Calculated properties

Crystal	Space group	Theory	Result
Pt1 Zn3	P$\bar{6}$m2, #187	r2SCAN	in-plane ρλ product 10.06 10⁻¹⁶ Ω m²; c-axis resistivity scaling figure of merit (ρ$_{0λ}$) 9.331 10⁻¹⁶ Ω m²
Cd1 Mg2 S2 Se1	Imm2, #44	PBEsol	Voigt–Reuss–Hill shear modulus 16.84 GPa; VRH Young's modulus 45.85 GPa; isotropic Poisson ratio (VRH) 0.361; speed of sound (longitudinal, polycrystalline) 4.731 km s⁻¹; polycrystalline shear wave velocity 2.207 km s⁻¹